First-principles data

A loss peak (mostly the O-H stretch of OH bonded to Ga and In; the lower in wavenumber of 2 such) in the infrared difference spectrum (after less before, reacting groups only, field normal to the surface, 20 cm-1 line width) of the step O-H* + AlMe3 → O-AlMe2* + CH4 on a-InGaZnO4 terminated by OH at an areal density of 6.9 nm⁻² (1.2 nm² cell) was studied in r2SCAN+rVV10 (remark: not checked against measurements; one small patch, and a learned potential made the glass; the product may have lower forms), where its loss of infrared intensity per cell, expressed as that of a single line of equal height equals 11 km/mol.
A loss peak (mostly the O-H stretch of OH bonded to Hf; the lower in wavenumber of 2 such) in the infrared difference spectrum (after less before, reacting groups only, field normal to the surface, 20 cm-1 line width) of the step Hf-O-H* + Hf(NMe2)4 → Hf-O-Hf(NMe2)3* + HNMe2 (earlier: HfCl4 binds at O-H and loses Cl as HCl, then H2O replaces the grafted group's Cl with OH, releasing HCl (three times)) on α-cristobalite SiO2(101) surface with 4.9 single silanol groups per nm² (1.6 nm² cell) was studied in r2SCAN+rVV10 (remark: not checked against measurements; the product may have lower forms), where its loss of infrared intensity per cell, expressed as that of a single line of equal height equals 20 km/mol.